Simulation summary

We ran GGA-PBEsol on ZnPdPtHf [I-4m2, #119] and found that its lowest zone-center optical phonon frequency (negative if imaginary) is 113.0 cm-1.
When Sc2S3 [C2/c, #15] is calculated with PET-OMAD-S (machine-learned potential), the bulk modulus B is 61 GPa.
When ordered Mg0.5Hg0.5Te [I-42d, #122] (at 2 GPa) is calculated with EV93, the calculated bandgap is 1.43 eV.
When post-perovskite MgGeO3 [Cmcm] (+2.25% uniaxial strain along [010], other dimensions held) is calculated with r²SCAN, the ΔE vs. the undeformed cell is 5.036 meV per atom and the axial stress under uniaxial loading (tensile positive) is 7.769 GPa.
When ScK3Cl6 [R-3, #148] (+2.4% uniaxial strain along [0001], other dimensions held) is calculated with MACE-MPA-0 (machine-learned potential), the lowest zone-center optical phonon frequency (negative if imaginary) is 45.50 cm-1.
We ran HSE on MgZn2CdSTe3 [Pm] and found that its calculated bandgap is 1.74 eV.
We ran r²SCAN on YbNi4Zn [F-43m] (remark: 4f moments left out) and found that its largest atomic spin magnetic moment is 0.362 μB.
We ran HSE06+D3(BJ) on SnHfSe2Te2 [C2/m, #12] (+1% biaxial strain in the (100) plane) and found that its calculated bandgap is 0.00 eV.
When BiFePbSrO6 [F-43m, #216] is calculated with r²SCAN (remark: not the ground state; doubtful: the run may have ended in a false, metastable or unconverged electronic or spin state), the ΔE_f is -1.60 eV atom⁻¹.
When Pb3SnGe4 [P3m1, #156] is calculated with PET-MAD-S 1.6 (machine-learned potential), the bulk modulus B is 44 GPa.
When GaSnKF6 [P312, #149] is calculated with GGA-PBEsol, the directionally averaged hole effective mass (harmonic mean) is 1.113 mₑ, the polycrystalline shear modulus in the Voigt-Reuss-Hill approximation is 8.82 GPa, the Hill-averaged Young's modulus is 25.16 GPa, the C11 is 81.58 GPa and the C12 is 75.70 GPa.
When Ga2HgSe2 [R-3m, #166] is calculated with MS2, the m_e* is 0.18 mₑ.